First-principles data

crystal, symmetry, theory, average volume per atom [Å3/atom]
InGa2P2Sb, Imm2, DFT (LDA), 23.8